O vacancy with added NH near the interface of SiO2 on the polar faces of 4H-SiC, 0.7 Å into the amorphous SiO2 from interface 2, the C face (000-1) of 4H-SiC against SiO2 by r2SCAN meta-GGA (remark: one site in one model; a metastable level in HSE06; its rebonding leaves an atom further out short of a bond; the same calculation in HSE06 missed its lab check) → -1/-2 trap level above the valence band edge of 4H-SiC 2.60 eV